Relaxed structures from a DFT study of these cases:
- an O vacancy with added N near the interface of amorphous SiO2 on amorphous InGaZnO4 (model 2)
- an O vacancy near the interface of amorphous SiO2 on amorphous InGaZnO4 (model 2)

They can include metastable forms and reference structures, such as a clean host or a free molecule. Learned potentials proposed many of the starting structures, and made any amorphous part.

A periodic cell (Ga20In20NO149Si35Zn20, charge +5), relaxed in r2SCAN:
245
Lattice="11 0 0 0 11 0 0 0 26.7144" pbc="T T T"
O 4.808 3.354 0.008
Si 5.962 8.281 -0.002
O 4.277 8.552 0.026
In 0.005 9.075 0.01
Zn 9.044 1.195 0.271
O 6.994 1.601 0.266
In 8.441 6.016 0.479
O 7.305 4.139 0.559
Zn 10.668 3.567 0.674
O 6.511 6.962 0.745
O 6.753 9.537 0.662
Zn 5.878 0.277 0.971
O 9.736 10.523 0.976
Zn 2.677 7.555 1.239
O 9.634 7.792 1.185
Ga 2.42 10.734 1.275
Zn 2.312 2.68 1.731
O 3.886 6.195 1.746
O 1.556 9.187 1.746
O 4.204 10.887 1.718
O 9.489 2.435 1.828
O 0.955 4.123 2.07
In 8.344 9.267 2.195
O 1.538 0.992 2.27
O 9.104 5.351 2.307
Zn 10.469 0.767 2.53
Zn 10.592 6.697 2.548
In 7.858 3.445 2.665
In 5.635 6.596 2.696
O 1.421 6.896 2.913
O 3.468 3.338 3.048
In 2.737 5.261 3.255
O 6.559 1.988 3.374
O 7.431 7.629 3.412
Ga 4.558 10.214 3.455
O 8.906 10.809 3.526
O 6.379 10.169 3.644
O 6.714 5.044 3.703
Ga 1.657 8.597 3.664
O 3.551 8.698 3.698
In 0.006 3.611 3.85
Zn 4.773 2.385 4.047
Ga 8.42 5.971 4.029
O 0.061 1.633 4.327
Ga 7.313 0.658 4.445
Zn 1.872 0.886 4.375
O 3.847 0.579 4.47
O 9.096 4.051 4.491
O 4.386 6.204 4.471
O 9.992 6.797 4.534
O 0.894 10.011 4.605
O 1.499 4.655 5.1
Zn 6.91 8.667 5.097
Zn 10.036 10.989 5.172
Ga 5.68 5.106 5.404
Ga 3.712 7.691 5.498
O 1.794 7.766 5.55
O 8.63 1.294 5.684
O 4.548 3.584 5.662
O 5.063 8.986 5.922
Ga 2.726 3.611 6.138
O 6.696 6.707 6.082
O 8.344 9.548 6.087
O 6.195 0.915 6.183
O 2.299 1.794 6.223
In 0.21 6.332 6.201
O 7.01 4.196 6.443
In 4.324 0.015 6.497
In 9.021 3.232 6.481
Ga 1.089 9.448 6.473
O 10.98 10.939 6.92
O 9.529 5.285 7.147
O 4.026 6.635 7.05
Zn 6.102 2.645 7.24
O 2.71 9.85 7.236
Zn 7.884 0.345 7.314
Ga 7.726 5.768 7.347
Ga 0.86 1.467 7.404
O 10.858 2.994 7.471
Zn 5.618 7.734 7.478
O 10.867 8.289 7.452
Ga 9.045 8.796 7.601
O 2.766 4.081 7.906
O 7.94 2.221 8.148
O 1.071 6.065 8.204
Ga 2.974 5.943 8.374
O 8.178 7.373 8.381
O 4.428 0.623 8.558
Zn 3.369 2.475 8.846
Zn 0.091 4.438 8.777
O 8.366 10.101 8.772
O 1.708 1.429 9.048
O 5.339 3.054 8.972
O 5.431 8.77 8.998
O 7.169 5.2 9.076
In 3.534 9.686 9.165
Ga 0.668 7.792 9.251
O 2.58 7.726 9.531
Ga 8.574 2.643 9.837
O 4.133 5.702 9.828
Ga 8.702 6.107 9.841
Ga 5.638 4.631 9.94
O 0.483 9.547 10.03
O 9.974 1.468 10.073
Zn 9.796 10.535 10.052
O 9.465 4.324 10.166
O 10.321 7.024 10.239
In 6.984 8.864 10.342
In 5.261 1.266 10.463
Ga 0.695 1.956 10.483
O 3.699 2.638 10.807
O 1.04 3.793 10.752
O 3.493 10.584 11.036
O 7.307 2.082 11.081
Ga 3.703 7.049 11.137
O 7.883 7.065 11.195
O 6.068 10.553 11.321
O 8.699 9.697 11.516
Ga 2.725 3.926 11.626
In 1.565 10.094 11.727
O 5.88 4.695 11.757
O 5.319 7.834 11.826
Zn 10.544 4.572 11.919
O 0.906 1.079 12.057
O 2.958 5.676 12.244
In 9.64 7.936 12.264
O 2.722 8.253 12.256
In 7.558 0.318 12.509
Zn 6.912 3.338 12.664
O 10.845 6.276 12.708
In 6.697 6.354 12.79
In 4.394 9.608 12.77
Zn 1.485 7.055 13.205
O 0.335 8.988 13.297
O 2.618 3.369 13.378
O 6.134 1.81 13.466
O 8.112 4.674 13.456
O 10.37 3.42 13.573
O 8.996 0.707 13.812
O 8.209 7.497 13.837
O 2.445 10.474 13.759
In 0.979 2.045 13.873
O 5.653 10.448 14.156
In 3.461 5.044 14.268
O 5.277 6.197 14.392
Si 9.184 4.046 14.532
Si 1.153 9.832 14.471
Si 5.606 0.96 14.758
O 0.181 0.06 14.941
O 2.18 6.511 15.074
Si 9.537 10.959 15.108
O 4.146 1.47 15.25
O 8.996 9.461 15.272
O 8.317 2.991 15.399
Si 8.198 8.072 15.355
O 4.048 8.238 15.573
O 1.662 2.485 15.705
O 9.859 5.013 15.661
Si 5.311 7.224 15.687
O 6.63 8.114 15.775
O 1.456 8.922 15.756
O 6.613 1.118 16.025
Si 3.182 2.396 16.136
O 3.902 3.961 16.132
Si 2.551 7.78 16.053
O 9.208 0.746 16.469
Si 8.003 1.818 16.464
O 8.911 7.229 16.519
O 5.075 6.222 16.938
Si 9.442 5.797 17.018
Si 4.66 4.738 17.407
O 2.595 7.577 17.642
O 3.169 1.973 17.683
O 5.942 3.897 17.825
O 8.302 5.029 17.876
O 7.992 2.384 17.973
O 10.66 6.08 18.057
O 0.775 0.791 18.438
Si 7.429 3.805 18.454
O 3.631 4.815 18.629
Si 2.043 1.796 18.809
Si 2.58 7.942 19.216
O 1.368 3.178 19.303
O 9.915 9.815 19.297
Si 10.909 0.083 19.597
Si 10.882 6.513 19.596
O 2.988 9.464 19.577
O 1.099 7.557 19.746
O 2.901 1.108 20.003
O 3.624 7.03 20.029
O 7.379 3.81 20.073
Si 3.774 5.438 20.123
O 9.611 7.373 20.202
O 9.928 1.103 20.419
O 0.102 5.176 20.508
Si 9.267 8.914 20.471
Si 2.567 10.65 20.599
Si 1.237 4.014 20.677
O 5.235 5.204 20.706
O 0.957 10.556 20.725
O 7.711 9.099 20.868
O 2.642 4.738 21.035
Si 6.528 4.473 21.261
Si 9.41 0.622 21.853
O 0.918 2.945 21.861
O 7.459 5.662 21.902
O 7.807 0.514 21.953
O 9.845 9.864 21.99
Si 7.197 10.003 22.147
O 3.173 10.62 22.082
O 5.622 9.935 22.258
O 6.045 3.385 22.35
O 9.361 7.524 22.813
O 10.074 1.454 23.04
Si 8.494 6.183 22.963
Si 4.441 10.718 23.041
Si 0.451 2.318 23.253
O 5.003 1.178 23.447
O 9.448 5.028 23.524
Si 9.433 9.01 23.493
O 7.879 9.494 23.555
Si 5.408 2.732 23.667
O 1.439 1.336 24.1
O 4.027 3.433 24.221
O 0.29 3.512 24.318
O 0.809 6.043 24.326
O 4.04 9.904 24.394
O 3.223 7.319 24.537
Si 10.654 4.939 24.612
N 7.676 6.322 24.594
O 10.358 9.267 24.727
O 6.539 2.973 24.827
Si 4.238 8.458 25.045
O 5.852 8.091 25.07
Si 2.054 6.442 25.285
O 8.356 7.099 25.278
Si 1.29 1.352 25.724
Si 3.518 3.636 25.742
O 2.752 5.062 25.868
O 10.075 4.986 26.139
O 10.868 1.85 26.32
O 2.441 2.473 26.314
O 1.683 10.873 26.296
Si 6.414 3.064 26.444
O 1.437 7.383 26.452

A periodic cell (Ga20In20NO149Si35Zn20, charge +4, net moment 1 μB), relaxed in r2SCAN:
245
Lattice="11 0 0 0 11 0 0 0 26.7144" pbc="T T T"
O 4.834 3.33 -0.002
In 0.055 9.071 0.03
Si 5.974 8.45 0.09
O 4.26 8.638 0.114
Zn 9.054 1.163 0.263
O 7.042 1.622 0.267
In 8.458 6.026 0.447
O 7.299 4.18 0.514
Zn 10.674 3.545 0.67
O 6.539 7.084 0.764
O 6.753 9.672 0.812
O 9.778 10.505 0.963
O 9.659 7.765 1.163
Zn 2.72 7.574 1.271
Ga 2.469 10.74 1.288
Zn 6.044 0.494 1.464
Zn 2.303 2.669 1.744
O 3.913 6.185 1.741
O 9.488 2.421 1.814
O 1.58 9.195 1.756
O 4.229 10.921 1.782
O 0.948 4.119 2.072
O 1.531 0.986 2.246
In 8.386 9.23 2.194
O 9.093 5.341 2.278
Zn 10.471 0.747 2.539
Zn 10.617 6.635 2.521
In 7.855 3.429 2.637
In 5.662 6.583 2.685
O 1.437 6.879 2.901
O 3.525 3.352 2.979
O 6.51 1.866 3.191
In 2.762 5.25 3.255
O 7.449 7.603 3.436
Ga 4.518 10.182 3.496
O 8.883 10.789 3.492
O 6.714 5.007 3.691
Ga 1.637 8.576 3.667
O 3.531 8.661 3.704
O 6.342 10.163 3.676
In 0.01 3.592 3.859
Zn 4.746 2.353 4.04
Ga 8.434 5.944 4.016
O 0.063 1.621 4.32
Ga 7.293 0.639 4.449
Zn 1.845 0.852 4.377
O 3.813 0.575 4.474
O 9.08 4.031 4.46
O 4.408 6.204 4.465
O 10.019 6.755 4.51
O 0.891 9.988 4.602
O 1.51 4.634 5.089
Zn 6.9 8.65 5.109
Zn 9.991 10.996 5.181
Ga 5.676 5.096 5.409
Ga 3.7 7.679 5.496
O 8.582 1.319 5.625
O 4.53 3.577 5.622
O 1.776 7.739 5.554
O 5.039 8.98 5.926
Ga 2.721 3.585 6.145
O 6.693 6.71 6.113
O 8.341 9.537 6.077
O 6.147 0.934 6.155
In 0.207 6.318 6.205
O 2.305 1.767 6.253
O 6.997 4.198 6.448
In 4.283 0.041 6.498
In 9.015 3.2 6.465
Ga 1.074 9.44 6.469
O 10.953 10.914 6.924
O 4.002 6.61 7.038
O 9.532 5.252 7.109
O 2.692 9.834 7.231
Zn 7.824 0.357 7.292
Zn 6.107 2.643 7.271
Ga 0.85 1.429 7.416
Ga 7.741 5.762 7.352
O 10.871 2.975 7.451
Zn 5.584 7.716 7.474
O 10.873 8.283 7.478
Ga 9.053 8.819 7.59
O 2.733 4.085 7.901
O 7.992 2.217 8.127
O 1.045 6.07 8.241
Ga 2.956 5.927 8.367
O 8.297 7.346 8.399
O 4.431 0.598 8.545
Zn 0.12 4.395 8.758
O 8.332 10.092 8.771
Zn 3.313 2.475 8.854
O 5.359 3.04 8.994
O 5.414 8.707 9.023
O 1.668 1.349 9.064
O 7.147 5.251 9.083
In 3.547 9.699 9.15
Ga 0.675 7.789 9.263
O 2.577 7.746 9.526
Ga 8.556 2.646 9.809
O 4.12 5.709 9.817
Ga 5.617 4.614 9.913
Ga 8.688 6.11 9.867
Zn 9.775 10.569 10.022
O 9.949 1.488 10.129
O 0.415 9.513 10.077
O 9.439 4.336 10.156
In 6.988 8.922 10.311
In 5.223 1.32 10.427
O 10.371 6.995 10.363
Ga 0.695 1.93 10.485
O 1.01 3.779 10.74
O 3.628 2.616 10.831
O 3.474 10.602 11.021
O 7.303 2.118 11.086
Ga 3.706 7.065 11.11
O 7.893 7.119 11.2
O 6.046 10.598 11.3
O 8.669 9.757 11.526
Ga 2.703 3.923 11.623
O 5.861 4.726 11.741
In 1.565 10.103 11.711
O 5.315 7.845 11.835
Zn 10.486 4.464 11.884
O 0.872 1.068 12.078
O 2.932 5.694 12.222
O 2.723 8.276 12.227
In 9.589 8.031 12.285
In 7.548 0.388 12.466
O 10.835 6.274 12.528
Zn 6.869 3.362 12.644
In 4.397 9.639 12.721
In 6.675 6.376 12.766
Zn 1.501 7.067 13.14
O 0.316 8.93 13.317
O 2.54 3.421 13.393
O 6.124 1.832 13.475
O 8.089 4.677 13.456
O 10.352 3.437 13.584
O 8.949 0.724 13.83
O 2.406 10.467 13.755
In 0.972 2.043 13.879
O 8.226 7.459 13.856
In 3.438 5.061 14.245
O 5.598 10.461 14.162
O 5.262 6.19 14.388
Si 9.152 4.05 14.535
Si 1.124 9.82 14.469
Si 5.58 0.972 14.75
O 0.141 0.039 14.927
O 2.13 6.526 15.033
Si 9.502 10.957 15.103
O 4.127 1.51 15.239
O 8.968 9.454 15.259
O 8.308 2.997 15.422
Si 8.178 8.063 15.362
O 9.828 5.044 15.647
O 4.019 8.225 15.57
O 1.619 2.439 15.733
Si 5.288 7.221 15.677
O 6.605 8.114 15.756
O 1.435 8.934 15.772
O 6.586 1.117 16.023
Si 2.518 7.774 16.033
Si 3.146 2.407 16.136
O 3.84 3.989 16.136
O 9.18 0.729 16.474
Si 7.98 1.805 16.462
O 8.875 7.239 16.552
O 5.064 6.227 16.938
Si 9.419 5.801 17.023
Si 4.646 4.739 17.395
O 2.567 7.536 17.621
O 3.174 1.993 17.687
O 5.937 3.884 17.754
O 8.294 5.013 17.879
O 7.973 2.363 17.975
O 10.645 6.073 18.056
O 0.768 0.816 18.449
Si 7.403 3.789 18.43
O 3.673 4.807 18.662
Si 2.047 1.811 18.811
Si 2.568 7.94 19.186
O 1.387 3.196 19.315
O 9.914 9.828 19.304
O 2.976 9.471 19.515
Si 10.913 0.093 19.607
Si 10.879 6.518 19.592
O 1.09 7.57 19.73
O 2.908 1.11 19.995
O 7.315 3.786 20.043
O 3.615 7.048 20.013
Si 3.797 5.461 20.142
O 9.608 7.381 20.191
O 9.937 1.104 20.446
O 0.12 5.189 20.511
Si 9.274 8.922 20.48
Si 2.582 10.642 20.569
Si 1.258 4.028 20.692
O 5.261 5.28 20.749
O 0.973 10.552 20.716
O 7.722 9.106 20.895
O 2.663 4.755 21.05
Si 6.536 4.479 21.26
Si 9.432 0.62 21.884
O 0.937 2.953 21.868
O 7.559 5.598 21.875
O 7.831 0.504 22
O 9.877 9.856 21.994
O 3.218 10.581 22.033
Si 7.221 9.99 22.198
O 6.028 3.397 22.34
O 5.651 9.909 22.344
O 9.417 7.495 22.802
Si 8.575 6.13 22.949
O 10.105 1.464 23.058
Si 4.435 10.714 23.055
Si 0.492 2.321 23.271
O 4.992 1.188 23.408
O 9.556 5.012 23.501
Si 9.486 8.981 23.489
O 7.94 9.469 23.576
Si 5.405 2.732 23.66
O 1.468 1.314 24.099
O 4.031 3.433 24.223
O 0.379 3.517 24.338
O 0.881 6.052 24.343
N 7.569 6.534 24.385
O 3.949 9.957 24.407
Si 10.726 4.944 24.622
O 3.295 7.349 24.622
O 10.408 9.195 24.729
O 6.551 2.969 24.804
Si 4.236 8.558 25.133
O 5.863 8.338 25.162
Si 2.112 6.452 25.325
O 8.161 7.12 25.3
Si 1.314 1.335 25.73
Si 3.536 3.623 25.754
O 2.794 5.059 25.891
O 10.11 4.982 26.131
O 10.882 1.833 26.301
O 2.453 2.467 26.311
O 1.716 10.861 26.302
Si 6.44 3.054 26.427
O 1.468 7.375 26.487

A periodic cell (Ga20In20NO149Si35Zn20, charge +2, net moment 1 μB), relaxed in r2SCAN:
245
Lattice="11 0 0 0 11 0 0 0 26.7144" pbc="T T T"
Si 5.999 8.365 0.037
In 0.048 9.021 0.048
O 4.288 8.584 0.057
Zn 9.033 1.091 0.233
O 7.009 1.508 0.221
In 8.398 5.924 0.31
O 7.244 4.062 0.525
Zn 10.657 3.469 0.652
O 6.538 7.014 0.75
O 6.767 9.594 0.763
O 9.775 10.465 0.997
O 9.659 7.702 1.146
Zn 2.731 7.559 1.253
Ga 2.451 10.716 1.266
Zn 6.044 0.388 1.458
Zn 2.274 2.64 1.721
O 3.91 6.163 1.727
O 1.578 9.162 1.743
O 9.459 2.361 1.785
O 4.209 10.874 1.773
O 0.916 4.088 2.061
O 1.518 0.956 2.237
O 9.029 5.306 2.198
In 8.4 9.171 2.173
Zn 10.615 6.544 2.437
Zn 10.444 0.715 2.537
In 7.838 3.396 2.605
In 5.66 6.56 2.667
O 3.507 3.327 2.943
O 1.424 6.843 2.875
O 6.498 1.846 3.191
In 2.757 5.228 3.242
O 7.438 7.585 3.424
Ga 4.488 10.162 3.5
O 8.853 10.749 3.496
O 6.314 10.156 3.636
O 6.698 4.983 3.672
Ga 1.612 8.535 3.659
O 3.507 8.638 3.698
In 0.009 3.572 3.865
Zn 4.73 2.336 4.016
Ga 8.43 5.916 3.955
O 0.045 1.595 4.303
Ga 7.282 0.617 4.444
Zn 1.827 0.831 4.378
O 9.069 4.01 4.426
O 4.386 6.188 4.449
O 10.027 6.7 4.447
O 3.795 0.56 4.479
O 0.872 9.963 4.586
O 1.508 4.615 5.075
Zn 6.89 8.632 5.091
Zn 9.965 10.973 5.181
Ga 5.664 5.075 5.381
O 1.766 7.723 5.536
Ga 3.693 7.668 5.491
O 8.57 1.318 5.619
O 4.51 3.567 5.585
O 5.033 8.981 5.902
O 8.329 9.533 6.047
O 6.648 6.685 6.071
O 6.142 0.919 6.166
O 2.285 1.767 6.248
Ga 2.716 3.582 6.15
In 0.189 6.314 6.184
O 6.979 4.173 6.426
In 4.278 0.031 6.512
In 9.005 3.207 6.455
Ga 1.058 9.441 6.458
O 10.959 10.931 6.909
O 3.999 6.633 7.042
O 9.498 5.274 7.077
O 2.682 9.816 7.227
Zn 7.836 0.367 7.302
Zn 6.119 2.63 7.296
Ga 7.699 5.754 7.322
Ga 0.835 1.451 7.428
O 10.873 3.011 7.43
O 10.839 8.28 7.425
Zn 5.593 7.729 7.477
Ga 9.015 8.804 7.575
O 2.776 4.094 7.897
O 8.01 2.228 8.133
O 1.048 6.062 8.194
O 8.152 7.369 8.326
Ga 2.958 5.943 8.376
O 4.399 0.605 8.555
Zn 0.088 4.426 8.78
O 8.348 10.101 8.755
Zn 3.315 2.484 8.873
O 5.37 3.035 9.013
O 5.41 8.754 9.008
O 1.649 1.401 9.075
O 7.168 5.206 9.062
Ga 0.643 7.798 9.235
In 3.516 9.694 9.168
O 2.558 7.724 9.527
Ga 8.58 2.668 9.822
O 4.151 5.734 9.813
Ga 8.688 6.141 9.809
Ga 5.633 4.619 9.929
O 0.484 9.559 10.017
Zn 9.795 10.543 10.021
O 9.955 1.479 10.127
O 9.47 4.354 10.148
O 10.289 7.057 10.208
In 6.976 8.912 10.333
In 5.232 1.317 10.445
Ga 0.681 1.962 10.519
O 3.641 2.617 10.844
O 1.022 3.806 10.774
O 3.477 10.59 11.04
O 7.331 2.128 11.096
Ga 3.692 7.07 11.133
O 7.862 7.094 11.17
O 6.065 10.609 11.315
O 8.696 9.718 11.511
Ga 2.716 3.916 11.651
In 1.551 10.11 11.729
O 5.889 4.725 11.754
O 5.304 7.868 11.838
Zn 10.553 4.649 11.921
O 0.899 1.098 12.103
O 2.969 5.683 12.23
In 9.646 7.933 12.238
O 2.703 8.265 12.263
In 7.599 0.374 12.459
Zn 6.926 3.377 12.665
O 10.784 6.294 12.817
In 6.688 6.396 12.776
In 4.378 9.643 12.767
Zn 1.458 7.05 13.177
O 0.299 9.06 13.288
O 2.575 3.425 13.421
O 6.177 1.838 13.483
O 8.091 4.725 13.507
O 10.343 3.443 13.595
O 8.971 0.728 13.849
O 8.169 7.576 13.824
O 2.438 10.492 13.782
In 0.963 2.091 13.909
O 5.617 10.479 14.179
In 3.461 5.084 14.26
O 5.279 6.231 14.4
Si 1.131 9.861 14.472
Si 9.181 4.091 14.561
Si 5.62 0.993 14.761
O 0.169 0.085 14.981
O 2.177 6.519 15.084
Si 9.524 10.994 15.143
O 4.164 1.538 15.238
O 8.985 9.498 15.333
O 8.303 3.048 15.446
Si 8.18 8.111 15.352
O 4.033 8.267 15.573
O 9.88 5.025 15.709
Si 5.304 7.263 15.688
O 1.432 8.929 15.749
O 1.666 2.488 15.75
O 6.614 8.162 15.79
Si 2.535 7.796 16.041
O 6.606 1.158 16.052
Si 3.195 2.439 16.142
O 3.916 4.01 16.151
O 9.199 0.802 16.498
Si 7.99 1.87 16.502
O 8.88 7.235 16.499
O 5.086 6.266 16.949
Si 9.455 5.84 17.044
Si 4.677 4.783 17.424
O 2.595 7.581 17.63
O 3.23 2.026 17.693
O 5.966 3.966 17.869
O 8.336 5.069 17.929
O 7.973 2.433 18.021
O 10.66 6.174 18.081
O 0.819 0.846 18.385
Si 7.446 3.867 18.518
O 3.674 4.856 18.668
Si 2.076 1.838 18.794
Si 2.615 7.971 19.196
O 9.926 9.853 19.185
O 1.421 3.228 19.296
Si 10.913 0.12 19.521
O 3.033 9.502 19.5
Si 10.897 6.583 19.634
O 1.161 7.575 19.768
O 2.936 1.143 19.986
O 3.684 7.087 20.012
O 7.402 3.937 20.142
Si 3.813 5.496 20.154
O 9.972 1.189 20.325
O 9.676 7.468 20.263
O 0.127 5.208 20.497
Si 9.313 9.033 20.48
Si 2.589 10.669 20.539
O 0.988 10.577 20.624
Si 1.268 4.055 20.675
O 5.259 5.277 20.789
O 7.713 9.123 20.823
O 2.659 4.808 21.047
Si 6.512 4.485 21.37
Si 9.44 0.618 21.747
O 0.991 2.965 21.848
O 9.833 9.985 21.775
O 7.815 0.59 21.852
O 3.197 10.585 22.016
Si 7.257 10.065 22.09
O 5.668 9.954 22.22
O 5.945 3.287 22.294
O 7.353 5.552 22.279
O 10.09 1.488 22.939
O 9.192 7.526 22.928
Si 4.449 10.66 23.002
Si 0.485 2.277 23.206
Si 8.492 6.102 23.238
O 4.957 1.121 23.469
O 9.595 4.972 23.473
O 7.868 9.671 23.564
Si 5.368 2.667 23.652
Si 9.08 8.73 24.038
O 1.432 1.244 24.054
O 3.998 3.387 24.21
O 0.408 3.448 24.315
O 0.899 5.992 24.334
O 3.987 9.835 24.326
Si 10.753 4.87 24.598
O 3.308 7.247 24.6
O 6.52 2.931 24.788
O 10.319 9.304 24.825
N 7.989 6.474 24.938
O 5.877 8.187 25.11
Si 4.259 8.456 25.08
Si 2.118 6.384 25.324
O 8.359 7.739 25.279
Si 1.274 1.271 25.68
Si 3.502 3.548 25.741
O 2.785 4.992 25.912
O 10.163 4.906 26.119
O 10.844 1.758 26.268
O 2.402 2.409 26.284
O 1.707 10.815 26.28
Si 6.401 2.949 26.414
O 1.485 7.329 26.474
O 4.792 3.211 26.698

A periodic cell (Ga20In20NO149Si35Zn20, charge +3), relaxed in r2SCAN:
245
Lattice="11 0 0 0 11 0 0 0 26.7144" pbc="T T T"
O 4.83 3.341 -0.001
In 0.048 9.084 0.029
Si 5.984 8.415 0.067
O 4.282 8.619 0.068
Zn 9.043 1.178 0.277
O 7.026 1.61 0.293
O 7.3 4.166 0.534
In 8.423 6.039 0.479
Zn 10.657 3.566 0.681
O 6.524 7.054 0.759
O 6.766 9.645 0.766
O 9.775 10.519 0.96
O 9.658 7.782 1.169
Zn 2.699 7.572 1.264
Ga 2.467 10.743 1.283
Zn 6.058 0.464 1.509
O 3.898 6.194 1.728
O 1.576 9.195 1.739
O 9.48 2.431 1.817
Zn 2.29 2.669 1.752
O 4.225 10.904 1.776
O 0.939 4.12 2.077
O 1.529 0.985 2.243
In 8.382 9.246 2.195
O 9.088 5.349 2.29
Zn 10.469 0.758 2.547
Zn 10.599 6.652 2.538
In 7.848 3.434 2.655
In 5.638 6.595 2.691
O 3.544 3.368 2.938
O 1.427 6.884 2.886
O 6.505 1.882 3.213
In 2.752 5.251 3.253
O 7.435 7.618 3.412
Ga 4.508 10.184 3.505
O 8.877 10.809 3.487
O 6.34 10.198 3.619
O 6.7 5.016 3.677
Ga 1.637 8.572 3.673
O 3.53 8.658 3.689
In 0 3.603 3.873
Zn 4.729 2.36 4.037
Ga 8.412 5.955 4.034
O 0.058 1.628 4.312
Zn 1.836 0.855 4.401
O 3.809 0.578 4.483
Ga 7.286 0.654 4.471
O 9.069 4.043 4.468
O 4.383 6.207 4.454
O 10.003 6.769 4.507
O 0.886 9.991 4.592
O 1.507 4.638 5.079
Zn 6.905 8.656 5.093
Zn 9.976 10.996 5.19
Ga 5.653 5.091 5.397
O 1.78 7.741 5.538
Ga 3.701 7.687 5.504
O 8.586 1.34 5.634
O 4.5 3.587 5.596
O 5.052 8.994 5.891
O 6.685 6.696 6.041
O 8.35 9.551 6.034
O 6.154 0.932 6.166
Ga 2.707 3.598 6.162
In 0.192 6.331 6.21
O 2.292 1.779 6.251
O 6.971 4.186 6.431
In 4.288 0.044 6.517
In 9.018 3.224 6.486
Ga 1.065 9.453 6.467
O 10.967 10.941 6.914
O 4.032 6.629 7.037
O 9.497 5.288 7.092
O 2.7 9.811 7.216
Zn 7.851 0.383 7.316
Zn 6.126 2.64 7.305
Ga 7.7 5.762 7.327
Ga 0.842 1.459 7.433
O 10.891 3.026 7.441
O 10.844 8.287 7.425
Zn 5.623 7.738 7.466
Ga 9.018 8.81 7.567
O 2.773 4.102 7.909
O 8.012 2.24 8.141
O 1.059 6.068 8.196
O 8.141 7.383 8.328
Ga 2.974 5.955 8.374
O 4.408 0.601 8.554
O 8.355 10.105 8.747
Zn 0.135 4.417 8.812
Zn 3.323 2.487 8.877
O 5.368 3.029 9.017
O 5.419 8.755 8.997
O 1.663 1.393 9.072
O 7.17 5.207 9.062
Ga 0.649 7.795 9.236
In 3.526 9.687 9.161
O 2.569 7.718 9.517
Ga 8.587 2.663 9.834
O 4.159 5.729 9.809
Ga 8.697 6.129 9.806
Ga 5.637 4.613 9.928
O 0.493 9.553 10.007
Zn 9.801 10.53 10.019
O 9.959 1.467 10.119
O 9.474 4.346 10.152
O 10.294 7.049 10.204
In 6.984 8.889 10.322
In 5.231 1.3 10.448
Ga 0.686 1.941 10.513
O 3.64 2.597 10.85
O 1.023 3.789 10.762
O 3.478 10.578 11.033
O 7.331 2.109 11.094
Ga 3.694 7.051 11.128
O 7.865 7.072 11.169
O 6.067 10.585 11.303
O 8.702 9.694 11.5
Ga 2.713 3.894 11.652
In 1.555 10.088 11.723
O 5.873 4.703 11.754
O 5.306 7.843 11.827
Zn 10.55 4.63 11.913
O 0.896 1.071 12.093
O 2.962 5.663 12.222
In 9.642 7.908 12.237
O 2.703 8.243 12.253
In 7.603 0.352 12.437
Zn 6.893 3.345 12.663
In 4.382 9.617 12.742
O 10.777 6.268 12.819
In 6.679 6.37 12.767
Zn 1.449 7.035 13.167
O 0.305 9.025 13.284
O 2.555 3.407 13.424
O 6.153 1.792 13.466
O 8.068 4.687 13.498
O 10.326 3.402 13.563
O 8.96 0.676 13.845
O 8.16 7.535 13.823
O 2.441 10.467 13.772
In 0.948 2.061 13.895
In 3.445 5.072 14.248
O 5.598 10.428 14.176
O 5.265 6.213 14.398
Si 9.164 4.04 14.53
Si 1.137 9.833 14.462
Si 5.6 0.944 14.743
O 0.168 0.053 14.965
O 2.17 6.504 15.089
Si 9.528 10.936 15.126
O 4.153 1.498 15.24
Si 8.176 8.064 15.349
O 9.005 9.437 15.333
O 8.299 2.984 15.412
O 4.031 8.247 15.599
O 1.637 2.428 15.748
O 9.865 4.967 15.685
Si 5.296 7.236 15.69
O 6.615 8.122 15.805
O 1.432 8.918 15.753
O 6.598 1.093 16.026
Si 2.529 7.779 16.043
Si 3.169 2.397 16.125
O 3.871 3.974 16.133
O 9.197 0.735 16.486
Si 7.986 1.798 16.456
O 8.872 7.183 16.501
O 5.062 6.23 16.946
Si 9.435 5.774 17.013
Si 4.65 4.74 17.392
O 2.565 7.574 17.642
O 3.197 1.984 17.686
O 5.939 3.903 17.796
O 8.319 5.007 17.908
O 7.965 2.359 17.974
O 10.653 6.092 18.052
O 0.783 0.798 18.438
Si 7.416 3.787 18.442
O 3.65 4.807 18.645
Si 2.058 1.803 18.794
Si 2.572 7.941 19.206
O 1.38 3.181 19.301
O 9.922 9.821 19.303
Si 10.916 0.092 19.595
Si 10.879 6.515 19.589
O 2.981 9.466 19.563
O 1.099 7.555 19.76
O 2.907 1.112 19.996
O 3.625 7.038 20.021
O 7.34 3.787 20.062
Si 3.782 5.446 20.127
O 9.613 7.38 20.199
O 9.934 1.109 20.421
O 0.102 5.173 20.499
Si 9.277 8.921 20.479
Si 2.573 10.653 20.587
Si 1.243 4.016 20.673
O 5.236 5.23 20.742
O 0.964 10.564 20.723
O 7.72 9.107 20.878
O 2.642 4.751 21.036
Si 6.531 4.473 21.263
Si 9.423 0.626 21.858
O 0.927 2.946 21.856
O 7.501 5.643 21.88
O 7.819 0.519 21.959
O 9.859 9.87 21.991
O 3.193 10.611 22.061
Si 7.212 10.007 22.164
O 5.638 9.927 22.281
O 6.055 3.392 22.36
O 9.367 7.532 22.799
O 10.084 1.468 23.039
Si 8.517 6.177 22.956
Si 4.443 10.715 23.044
Si 0.468 2.326 23.259
O 5.004 1.181 23.417
O 9.5 5.045 23.508
Si 9.454 9.007 23.5
O 7.906 9.503 23.564
Si 5.42 2.726 23.674
O 1.446 1.333 24.097
O 4.043 3.431 24.223
O 0.323 3.529 24.311
O 0.859 6.053 24.329
O 4.008 9.917 24.388
Si 10.691 4.958 24.617
N 7.668 6.309 24.565
O 3.293 7.325 24.582
O 10.391 9.251 24.724
O 6.558 2.94 24.825
O 5.893 8.226 25.131
Si 4.266 8.505 25.097
Si 2.101 6.45 25.302
O 8.354 7.075 25.258
Si 1.303 1.35 25.73
Si 3.536 3.626 25.751
O 2.78 5.058 25.87
O 10.092 5 26.131
O 10.874 1.854 26.302
O 2.448 2.475 26.301
O 1.711 10.876 26.294
Si 6.436 3.045 26.448
O 1.47 7.39 26.455
